compound, space group, system, functional, remark, result
Si2N2O, Cmc21, "Al on Si's site next to P on Si's site, charge -1, spin 1/2, about C1 symmetry, nucleus: N with 1 P at 1.71 Å and 2 Si at 1.73 to 1.74 Å, 1.71 Å from the atom with the most spin", DFT-HSE06, this charge is never the stable one, principal ¹⁴N hyperfine value (smallest in size) 13.2 MHz; principal ¹⁴N hyperfine value (middle in size) 13.4 MHz; principal ¹⁴N hyperfine value (largest in size) 17.6 MHz; core-polarization part of the isotropic ¹⁴N hyperfine coupling -0.84 MHz
gas-phase reaction WOCl3F + HF → WOCl2F2 + HCl, -, -, transition-state theory with Eckart tunneling on r2SCAN-D4//ωB97X-D3(BJ), the same calculation in ωB97M-V missed its lab check on rates, "log10 of the rate constant in cm³ molecule⁻¹ s⁻¹ (100 °C, high-pressure limit) -15.0; log10 of the rate constant in cm³ molecule⁻¹ s⁻¹ (200 °C, high-pressure limit) -14.6; log10 of the rate constant in cm³ molecule⁻¹ s⁻¹ (300 °C, high-pressure limit) -14.4; log10 of the rate constant in cm³ molecule⁻¹ s⁻¹ (400 °C, high-pressure limit) -14.2"
[WO(C6H4O2)(C6H5O2)2]⁰(aq), -, "distorted octahedral, singlet, ligand bound by 4 phenolic O and 1 phenolic OH, protonated at coordinated phenolic O and phenolic O; ligand, in any protonation state: catecholate", ωB97M-V/SMD//B3LYP-D4 with no outer waters, -, HOMO energy -8.399 eV; LUMO energy (may be a diffuse state) -0.726 eV; continuum solvation energy -73.5 kJ/mol; dipole moment 8.47 D
fluorinated (-111) surface of monoclinic HfO2 with 18.3 F atoms per nm², -, "N atom (bonded to 2 C and Zr; one of 2 alike) of intact adsorbed ZrCp(NMe2)3, coverage 0.76 per nm²", r2SCAN ΔSCF on r2SCAN+rVV10 geometries, "its lab check passed, but had no case like this; the surface is metastable, as it has a lower form; partly dissociated, with a bond stretched by over 18%; a bond of the surface opens", "core-level N 1s binding energy (from the vacuum level of the adsorbate-free surface, calibrated to one measured line) 404.32 eV"
Ru(MeCp)2 adsorbed on Ru(0001) precovered with 7.5 NH per nm², -, 1.59 nm² cell, rev-vdW-DF2, the layer has a lower arrangement that the search missed, net Bader charge on the adsorbate -0.06 e; work function change on adsorption 0.07 eV; highest harmonic wavenumber of the adsorbate 3138 cm-1
Mg in place of Zn paired with Mg in place of Zn at the 180° domain wall on (21-30) in wurtzite ZnO, -, "an IDB* with a kink every 2½ cells, whose step moves those kinks, charge 0, defect at (0.333, 0.667, 0) and (-0.667, -0.333, 0) of the non-polar parent's cell, one defect per 89 Å² of wall", r2SCAN on r2SCAN+rVV10 geometries, not checked against measurements, binding energy to the wall (positive if they attract) 0.029 eV; size of its energy difference between the two domains 0.000 eV
amorphous Al2O3 with 7.2 OH per nm², -, "band of the bend of OH bonded to Al and Hf (one mode per cell) at the reacting site after the step O-H* + HfCl4 → O-HfCl3* + HCl, 1.1 nm² cell", DFT-PBEsol, "not checked against measurements; one small patch, and a learned potential made the glass; other bonds also changed, which the equation doesn't show; the product may have lower forms", "infrared intensity (per cell, field normal to the surface) 26 km/mol"
bare zinc-blende ZnS(110), -, "O atom (bonded to S and Zn of the surface; O-surface S 1.65 Å, O-surface Zn 1.99 Å) of reacted O3 (split into 3 × O (on S and Zn)), coverage 0.82 per nm²", r2SCAN ΔSCF on r2SCAN+rVV10 geometries, "its lab check passed, but had no case like this; other products may be lower", "core-level O 1s binding energy (from the vacuum level of the adsorbate-free surface, calibrated to one measured line) 536.55 eV"
Ni2Al3, P-3m1, "off-center F on Al's site, the 2d Al site", RPBE, "not checked against measurements; a lower pair with a displaced host atom isn't counted; only metastable, as the same atoms are lower as a pair", "formation energy relative to that of F's most stable site (extreme Ni-rich limit, where a native defect costs no energy) 1.89 eV"
ZrHfO4, Pc, "Al–C complex (Al_Zr–C_O), polar orthorhombic phase, Hf and Zr in alternate (001) planes, charge 0, spin 1/2, on the O site with 1 Hf and 2 Zr at a mean 2.11 Å, about C1 symmetry, nucleus: C with 1 O at 1.48 Å, 1 Al at 1.94 Å and 1 Hf at 2.31 Å, part of the defect and with the most spin", r2SCAN on HSE06 geometries, in a test radical the isotropic part was over 25% off the all-electron value, isotropic ¹³C hyperfine coupling a 154 MHz; axial ¹³C hyperfine coupling b (A∥ = a + 2b) 69.9 MHz
"CoCp2 adsorbed on fluorinated rutile SnO2(110), with 4.7 terminal F and 4.7 bridging F per nm²", -, "coverage 0.78 per nm², intact", r2SCAN+rVV10, "not checked against measurements; a self-trapped state could be lower; the gap nearly closes, so it's sensitive to the cell and method; depends on the slab's thickness", adsorption energy (negative if bound) -3.19 eV
gas-phase ligand-exchange reaction NiCl2 + Ga(CH3)3 → Ni(CH3)Cl + Ga(CH3)2Cl, -, -, ωB97X-D3(BJ), -, Ni-C distance (new bond in the first product) 1.92 Å; Ni-C Mayer bond order (new bond in the first product) 1.07; Hirshfeld charge on the Ni in the first product 0.45 e; Ga-Cl distance (new bond in the second product) 2.17 Å; Ga-Cl Mayer bond order (new bond in the second product) 1.04; Hirshfeld charge on the Ga in the second product 0.53 e
wurtzite GaN, P63mc, "F on N's site next to Mg on Ga's site, charge 0, spin 1/2, about C1 symmetry, nucleus: F with 1 Mg at 1.99 Å and 2 Ga at 2.02 to 2.03 Å, part of the defect, 2.69 Å from the atom with the most spin", DFT-HSE06, this charge is never the stable one, net spin on the atom (in its Voronoi cell) 0.128 electrons; net s spin on the atom (in its PAW sphere) 0.012 electrons; net p spin on the atom (in its PAW sphere) 0.034 electrons
excess Ni atom in non-crystalline La2Hf2O7, -, "charge +3, Fermi level at mid-gap, mean over cells' lowest sites", PBEsol on r2SCAN geometries, not checked against measurements; a learned potential made the glass, solution energy (against bulk Ni) 3.11 eV; solution energy (against a free Ni atom) -2.35 eV
wurtzite AlN, P63mc, "Y dopant on an Al site, charge +1, spin 1/2, about Cs symmetry, nucleus: Al with 4 N at 1.86 to 1.90 Å, 5.27 Å from the atom with the most spin, mean of 2 alike", DFT-HSE06, the isotropic part lacks core polarization, isotropic ²⁷Al hyperfine coupling a 2.38 MHz; axial ²⁷Al hyperfine coupling b (A∥ = a + 2b) 0.16 MHz
"indium zinc oxide (amorphous, 1 In per 3 Zn)", -, "In atom (bonded to 6 O; 3.07 Å from the defect) at interstitial H (charge +1; as a hydroxyl; nearest metals Zn at 2.4 Å, Zn at 2.4 Å, Zn at 2.6 Å, Zn at 2.6 Å and In at 2.6 Å)", LAK on r2SCAN geometries, "such values missed their lab check, which had only other elements; a learned potential made the glass", quadrupole coupling C_Q of ¹¹⁵In 238 MHz